Simulation summary

Compound & Symmetry & Theory & Formation energy [eV/atom] \\
\hline
monoclinic In5GaNAs5 & Cm & DFT (PBEsol) & -0.1 \\